Computed values

At the PET-OMAD-S (machine-learned potential) level, a neutral Al vacancy defect (VAl) in ordered Al0.25Ga0.75Sb (P-43m) (32-atom simulation cell, with respect to the elemental phases) shows a formation energy of 1.98 eV.

According to r2SCAN+D3(BJ), Hf4TiSe10 (C2/m) has a mean spacing of the layers of 6.168 Å.

At the r2SCAN+D3(BJ)-ATM level, orthorhombic LaScO3(001) (Pnma) (film thickness 8.5 Å) shows a surface energy of 1.48 J/m².

At the rev-vdW-DF2 level, orthorhombic PtGe shows a density of states within about 0.4 eV of the Fermi level of 0.271 states/eV per atom.